DFT results

With r2SCAN meta-GGA, we obtain for Ag-for-Co substitution at the coincidence-site-lattice interface of CoSi2(111) (Si-terminated) and TaN(0001) (WC-type, Ta-terminated) (most stable solute position, Γ = 1/0.86 atoms/nm², 7:12 interface supercell, twisted by 10.9°, TaN lattice strained -2.2% and -2.2%) (remark: an idealized interface, with no sites tried inside the TaN) a closest Ag-Si separation at the solute atom of 2.47 Å, a closest Ag-Ta separation at the solute atom of 2.85 Å, a Bader charge of the Ag solute of -0.58 e and a Voronoi cell volume of the Ag solute of 15.4 Å3.